First-principles data

According to r2SCAN meta-GGA, LaRu2SiAs (I4mm) has a CIELAB lightness L* of 72, a CIELAB red-green coordinate a* of -1, a CIELAB b* (+ yellow, − blue) of 2 and a C* (CIELAB color) of 3.